Li₂HSCl (space group Imma, orthorhombic) was studied in DFT (PBEsol), where its hole eff. mass (directional harmonic avg.) equals 1.329 m_e, its GH equals 4.47 GPa, its aggregate Young's modulus Y (VRH) equals 12.11 GPa, its maximum phonon frequency at Γ (simulation cell) equals 2628 cm-1, its Poisson's ratio (Hill) equals 0.355 and its longitudinal wave speed cL in a polycrystal equals 3.674 km s⁻¹.

La₃AlO₆ (space group R32, rhombohedral) was studied in DFT (LDA) (remark: doubtful), where its hole eff. mass (directional harmonic avg.) equals 2.454 m_e.

Within DFT (PBE), SrLa₂P₂Cl₂ (space group Cc, monoclinic) is found to have a hole eff. mass (directional harmonic avg.) of 0.675 m_e.

Within DFT (r2SCAN), BaSrTi2O6 (space group P4/mmm) (-2.4% uniaxial strain along [100]) (remark: doubtful) is found to have a hole eff. mass (directional harmonic avg.) of 1.185 m_e.